DFT results

DFT (r2SCAN) gives an In atom (bonded to 5 O and 1 H; to 6 O without the defect; 2.09 Å from the defect) at an O vacancy holding one H (charge -1; as H on metal; the missing O was bonded to 3 In and 1 Ga; nearest metals Ga at 2.0 Å, Ga at 2.2 Å, In at 2.3 Å, In at 2.3 Å and In at 2.9 Å) in InGaZnO4 (amorphous) (remark: such values missed their lab check, which had only other elements; a learned potential made the glass; metals trap two of the electrons, and in HSE06 such forms are almost never as stable as charge +1; includes a lasting rearrangement of the glass) a ¹¹⁵In quadrupole coupling C_Q (eQV_zz/h) of -124 MHz and a ηQ of 0.86.
r²SCAN+rVV10 gives a Hf atom (in C6H21HfN3O4Ta; bonded to 3 N and O) of the adsorbed product of the step Ta-O-H* + Hf(NMe2)4 → Ta-O-Hf(NMe2)3* + HNMe2 (earlier: TaCl5 binds at O-H and loses Cl as HCl, then H2O replaces the grafted group's Cl with OH, releasing HCl (four times)) on α-cristobalite SiO2(101) with 4.9 single silanols per nm² (coverage 0.61 per nm²) (remark: the product may have lower forms) a min. Hf-N bond distance of 2.00 Å, a Hf-N bond length (max) of 2.01 Å, a Hf-O bond distance of 2.02 Å and a height above the topmost non-hydrogen atom of the adsorbate-free surface of 3.3 Å.
transition-state theory on r²SCAN+rVV10 predicts that the reaction O-H* + HfCp2Me2 → O-Hf(C5H5)2Me* + CH4 (HfCp2Me2 = bis(cyclopentadienyl)dimethylhafnium) at a full inhibitor layer of acetic acid (bound by AcOH + OH* → C2H3O2* + H2O; 6.7 per nm²), less one molecule per cell, on amorphous HfO2 with 6.7 OH/nm² (1.19 nm² surface unit cell, gas-phase pressure of 10 Pa) (remark: not checked against measurements; a surface atom is drawn up, over an unknown barrier; an unconfirmed saddle; one patch of a glass that a learned potential made; with estimated vibrations) has an activation energy of the reaction from the adsorbed state, from the local Arrhenius slope at 250 °C of 1.29 eV, a log10 A (s⁻¹), reaction from the adsorbed state, 250 °C of 11.6, a log10 of the surface reaction rate constant relative to the adsorbed state, k in s⁻¹, T = 250 °C of -0.8, a lg(k_rev/s⁻¹), T = 250 °C of -10.6 and a log10 of the reactive uptake coefficient at 250 °C of -12.6.
transition-state theory on optB88-vdW//r²SCAN+rVV10 predicts that the reaction C2H5S* → C2H4 + SH* at a full inhibitor layer of ethanethiol (bound by EtSH → C2H5S* + ½ H2; 6.3 per nm²) on bare Ru(0001) surface (1.57 nm² supercell) (remark: r2SCAN+rVV10 missed its lab check on layers' densities and losses; a higher saddle may lie on the way; the path was followed in a higher electronic state; the saddle covers only part of the step; with estimated vibrations) has an Arrhenius activation energy Ea,f of the forward step, T = 250 °C of 1.52 eV, a decadic logarithm of the rate constant for the forward step in s⁻¹ at 250 °C of -1.5 and a lg(k_rev/s⁻¹), T = 250 °C of 7.9.
rev-vdW-DF2 gives adsorbed BH2OC(CH3)(CHC(CH3)(O)) on Cu(111) a max. C-C bond length (adsorbate) of 1.51 Å.
RPBE//rev-vdW-DF2 predicts that (CH3)2NNH2 adsorbed on Rh(111) already carrying 7.9 NH adsorbates per square nanometre (surface cell area 1.01 nm²) (remark: the same calculation in rev-vdW-DF2 missed its lab check on clean surfaces) has an adsorption energy (negative values indicate binding) of 0.04 eV.
DFT (PBEsol) gives the Σ3 (111)[1-10] symmetric tilt grain boundary in bcc Mo (pulled along its normal at 0 K with the lateral lattice held, 30-site bicrystal 4.5 Å across at its narrowest with boundaries 14 Å apart, 450 eV cutoff, strain counted from the clean bicrystal's length, tension positive) a normal stress σ at a strain of 0% of -0.6 GPa, a normal stress σ at a strain of 3% of 9.4 GPa, a normal stress σ at a strain of 6% of 17.3 GPa, a normal stress σ at a strain of 9% of 23.7 GPa, a normal stress σ at a strain of 12% of 28.9 GPa and a normal stress σ at a strain of 15% of 33.1 GPa.
r²SCAN ΔSCF gives zinc at a substitutional site adjacent to zinc at a substitutional site in c-elemental silicon (charge -2, atom: Si with 1 Zn at 2.33 Å and 3 Si at 2.33 to 2.36 Å, 2.3 Å from the defect) (remark: such values missed their lab check; one k-point can split like atoms by about 0.3 eV; the frozen core may make Si's shifts 10 to 20% too large) a Si 2p binding energy shift with respect to the pristine bulk of -1.13 eV, a Si 2p BE shift due to initial-state effects, relative to the perfect lattice of -1.10 eV and a screening contribution to the Si 2p binding-energy shift with respect to the pristine crystal of -0.03 eV.
r²SCAN+rVV10//rev-vdW-DF2 gives the reaction IrH(CO)3* + H* → Ir(CO)3* + H2* on Ir(111) (remark: the same calculation in rev-vdW-DF2 missed its lab check; a lower path, on which other bonds change too, may exist) an activation energy Ea (reference: reactants adsorbed separately) of 1.14 eV.